Computed values

formula	symmetry	theory	superconducting critical temperature Tc (anisotropic Migdal–Eliashberg) [K]
TiSiS	I4/mmm	anisotropic Eliashberg theory in PBEsol	0.0